DFT results

- Li9Zn2 (space group C2/m): MACE-MPA-0 (machine-learned potential) E$_{form}$ -0.07 eV/atom